## TaRuIrCo (#47), under uniaxial strain of +1.6% in the [100] direction
r²SCAN results
longest distance from Ru to its first shell of neighbours: 2.709 Å
mean transverse strain: -0.595 %

## ordered RuGe0.5Si0.5 (#4), under uniaxial strain of +0.8% in the [010] direction
PBE results
longest distance from Ru to its first shell of neighbours: 2.986 Å
mean transverse strain: -0.287 %

## marcasite-type ruthenium diphosphide, at 8 GPa
PBEsol results
longest distance from Ru to its first shell of neighbours: 2.342 Å
change in volume: -3.553 %

## RuCoIr2Si8 (#10), under uniaxial strain of -3% in the [010] direction
PBE results
longest distance from Ru to its first shell of neighbours: 2.514 Å
mean transverse strain: 1.262 %

## RuCo4Cu (C2/m), +2.4% uniaxial strain along [100]
PBE results
longest distance from Ru to its first shell of neighbours: 2.579 Å
mean transverse strain: -0.514 %

## RuPdNi2Ge4 (#6), under biaxial strain of +2.25% in the (100) plane
PBE results
longest distance from Ru to its first shell of neighbours: 2.588 Å
strain normal to the (100) plane: -2.422 %

## double perovskite LiLa2RuO6, under biaxial strain of +0.75% in the (100) plane
PBE results
remark: not the ground state
longest distance from Ru to its first shell of neighbours: 1.984 Å
strain normal to the (100) plane: -0.508 %

## RuAsP (Pmn21), -2.25% uniaxial strain along [001]
PBE results
longest distance from Ru to its first shell of neighbours: 2.515 Å

## Ru2NiAl3 (#65), under biaxial strain of -1.5% in the (001) plane
PBEsol results
longest distance from Ru to its first shell of neighbours: 3.053 Å
strain normal to the (001) plane: 1.145 %

## RuRh (#5), under biaxial strain of -1% in the (010) plane
r²SCAN results
longest distance from Ru to its first shell of neighbours: 2.721 Å
strain normal to the (010) plane: 0.708 %

## RuB4 (ruthenium tetraboride) (#58), at 2 GPa
PBE results
longest distance from Ru to its first shell of neighbours: 2.351 Å
change in volume: -0.774 %

## W2TiRuO8 (#10), under biaxial strain of +3% in the (001) plane
PBE results
longest distance from Ru to its first shell of neighbours: 2.073 Å
strain normal to the (001) plane: -3.812 %

## Ru3Pt (#44), under biaxial strain of +2.25% in the (001) plane
r²SCAN results
longest distance from Ru to its first shell of neighbours: 2.790 Å
strain normal to the (001) plane: -1.574 %

## Nb3Ru6Co2Ni (#25), at 4 GPa
PBE results
longest distance from Ru to its first shell of neighbours: 2.752 Å
change in volume: -1.515 %

## RuCuAl12 (#38), at 2.5 GPa
PBEsol results
longest distance from Ru to its first shell of neighbours: 2.627 Å
change in volume: -2.337 %